DFT results

## Fe4ZrHf (space group F-43m), neutral vacant Zr site (Va_Zr), 24-atom host supercell
DFT (PBEsol) results
average DOS within approximately ±0.4 eV of the Fermi level: 0.945 states/eV per atom
DOS spin polarization near EF: -2.37 %
net μ_spin per cell: 23.13 μB
highest spin moment of any atom: 1.836 μB

## (10-10) Al4AgLaGe2 surface (space group R-3m), 6.1 Å slab
DFT (r2SCAN) results
remark: doubtful: it includes the strain energy of another functional's geometry
surface energy σ: 1.18 J/m²

## Zn5Ag2Ir (space group C2/m), neutral N at an interstitial site (N_i), 32-atom supercell, elemental reference states
hybrid DFT (HSE06) results
remark: doubtful: it includes the strain energy of another functional's geometry
formation enthalpy: 2.37 eV

## Cu3Ca2O5 (space group Cmmm), Y-for-Ca substitution (Y_Ca), site fraction 1/8
DFT (PBEsol) results
average DOS within approximately ±0.4 eV of the Fermi level: 0.245 states/eV per atom

## (10-11) Zn6Mg6Ca surface (space group P6/mmm), 8.4 Å slab
GAM results
remark: doubtful
average DOS within approximately ±0.2 eV of the Fermi level: 0.398 states/eV per atom

## (100) GaNa3I4 surface (space group I4/mmm), 6.4 Å slab
HSE12 results
calculated Eg (direct): 3.769 eV

## B1 scandium monosulfide, Ga-for-Sc substitution (Ga_Sc), site fraction 1/16
hybrid DFT (HSE06) results
substitution energy E_sub: 2.98 eV

## NiRh2Ru7 (space group P3m1)
hybrid DFT (HSE06) results
average DOS within approximately ±0.4 eV of the Fermi level: 0.715 states/eV per atom